First-principles data

When KMgAs (#194) is calculated with G₀W₀@r²SCAN (with r²SCAN's spin-orbit coupling added), the calculated least direct gap by G0W0 with spin-orbit coupling is 1.87 eV and the calculated excess of the least direct gap over the band gap by G0W0 with spin-orbit coupling is 0.00 eV. When KCdAs (P63/mmc) is calculated with G₀W₀@r²SCAN (with r²SCAN's spin-orbit coupling added), the calculated least direct gap by G0W0 with spin-orbit coupling is 0.37 eV and the calculated excess of the least direct gap over the band gap by G0W0 with spin-orbit coupling is 0.00 eV.